Calculated properties

When attack by HF(aq) on the SiON model cluster Si(OSiH3)2(NH2)-NHSiH3 with rupture of the Si–N bond (3 additional explicit water molecules, 1 M etchant, associative mechanism, second alternative to the lowest pathway found) is calculated with r2SCAN-D4/SMD//B3LYP-D4 (remark: this method missed its lab check; ωB97M-V's Si-N barriers are far below those from measured etch rates), the Gibbs free energy of activation ΔG‡ at 25 °C for the greatest climb from the reactants or any previously reached minimum is 71.5 kJ mol⁻¹.
We ran RPBE//r2SCAN+rVV10 on the reaction In* + GaCl3(g) → [1 Ga in In's place]* + InCl3(g) at a top In atom (originally bonded to 5 O) on pristine bixbyite In2O3(111) surface (simulation cell with a 1.78 nm² cross-section parallel to the surface) (remark: not checked against measurements) and found that its ΔE_conv is 0.04 eV.
We ran r2SCAN+rVV10 on the reaction Si-O + H2O → Si-OH + H-O of one molecule with one Si-O bond in BSG dielectric containing four boron atoms per 15 silicon atoms (represented by Si30B8O72) (at one 1.63 Å bond picked for a low transition state and for a low product, with the attacked Si bonded to 4 O, and the leaving O to 1 B and 1 Si at an angle of 137° to the bond) (remark: this method missed its lab check on reaction energies; the glass is a bond-switching model) and found that its ΔG_r (T = 25 °C, p_i = 1 bar for every gas) is -0.25 eV, its ΔG_r (T = 400 °C, p_i = 1 bar for every gas) is 0.38 eV and its ΔG_r (T = 900 °C, p_i = 1 bar for every gas) is 1.18 eV.
When fcc-Cu(111)/hcp-Ti(0001)/fcc-Cu(111) with a 2-atomic-layer Ti film (bottom-up layer order, 4:3:4 surface meshes in the common cell, largest strain 0.4%, in-plane misorientation of close-packed rows 30° between layers 1 and 2 and 30° between layers 2 and 3, twinned electrodes) is calculated with r²SCAN (remark: this method missed its lab check; an idealized interface; a lower structure may exist), the thermodynamic work of adhesion, Ti/upper Cu interface is 3.30 J/m^2.
We ran r2SCAN+rVV10 on antipolar orthorhombic (Pbca) HfO2 with Bi on 12.5% of the cation sites and compensating vacancies on 3.12% of the O sites (stress-free, one quasi-random Hf28Bi4O62 cell) (remark: not checked against measurements) and found that its smallest pseudocubic lattice constant is 5.071 Å, its middle pseudocubic lattice parameter is 5.116 Å and its longest pseudocubic lattice parameter is 5.253 Å.
We ran r2SCAN+rVV10 on a rhenium dopant on a molybdenum site in molybdenite (MoS2) (space group P63/mmc) (remark: the spin is unsure) and found that its no. of unpaired e⁻ (charge +1) is 0.0, its no. of unpaired e⁻ (charge 0) is 1, its no. of unpaired e⁻ (charge -1) is 0.0 and its Re local moment for q = 0 (PAW sphere) is 0.47 μ_B.
We ran PBEsol on HSE06 geometries on a pair made of a nitrogen dopant on an oxygen site and a nitrogen dopant on an oxygen site in alpha-Al2O3 (space group R-3c) (charge +1, spin 1/2, about C1 symmetry, nucleus: O with 4 Al at 1.83 to 2.03 Å, 2.87 Å from the atom with the most spin) and found that its a_iso(¹⁷O) is -6.00 MHz, its A_dip(¹⁷O) (A∥ = A_iso + 2A_dip) is -3.24 MHz, its ¹⁷O quadrupole coupling constant is 2.13 MHz and its Voronoi spin population of the atom is 0.019 electrons.
We ran CCSD(T)//ωB97X-D3(BJ) on dissociative ionization of gaseous W(CO)2(PH3) to W(CO)(PH3)⁺ + CO + 2e⁻ by electron impact (remark: not checked against measurements; a large triples correction) and found that its thermochemical threshold at 0 K is 8.98 eV.
When an oxygen vacancy in monoclinic HfO2 (space group P21/c) (ground-state configuration in each charge state) is calculated with DD-r2SCAN (remark: not checked against measurements), the relaxation volume at charge +1, Fermi level at the top of the valence band is -2.0 Å³ and the Ω_rel for q = +1 with E_F at the conduction-band minimum is -0.7 Å³.
When gaseous ZnEt(tBu)⁻ (doublet, anion of: (tert-butyl)(ethyl)zinc) is calculated with ωB97X-D3(BJ) (remark: the ion is at best metastable), the shortest distance from the central zinc atom to a ligand carbon atom is 2.035 Å, the longest center-to-ligand Zn–C distance is 2.060 Å and the C–Zn–C angle is 126 °.
When the reaction Ti-O + H2 → Ti-H + H-O of one molecule with one Ti-O bond in amorphous phase of TiO2 (molecular precursor state for attack at Ti bonded to 5 O, leaving O bonded to 3 Ti at 101° and 124° to the target bond, a single 1.87 Å bond selected for low TS energy) is calculated with r2SCAN+rVV10 (remark: a learned potential made the glass; other bonds change too), the Ti(attacked)–O(leaving) distance is 1.91 Å, the Ti–H distance (attacked atom to the molecule's attacking atom) is 2.30 Å, the H–H separation between the attacking and transferring atoms of the molecule is 0.76 Å and the d(O_leaving–H_transferred) is 2.04 Å.
When the reaction Ge-S + HF → Ge-F + H-S of one molecule with one Ge-S bond in amorphous phase of GeS2 (one representative site, d(Ge–S) = 2.23 Å, ∠Ge–S–Ge = 109°, attacked Ge bound to 4 S, leaving S to 2 Ge) is calculated with transition-state theory on r2SCAN+rVV10 (remark: not checked against measurements; a learned potential made the glass; no tunnelling or back reaction), the log10(A/s⁻¹) at 25 °C (ZPE term included in A) is 14.3, the log10(k/s⁻¹) at 400 °C, with the molecule already next to the bond is 6.3, the log10 of the reaction rate per bond in s⁻¹ at 400 °C, in equilibrium with the gas at 1 bar is -0.6, the log10(A/s⁻¹) at 400 °C (ZPE term included in A) is 13.3, the log10(k/s⁻¹) at 900 °C, with the molecule already next to the bond is 8.9 and the log10 of the reaction rate per bond in s⁻¹ at 900 °C, in equilibrium with the gas at 1 bar is 2.2.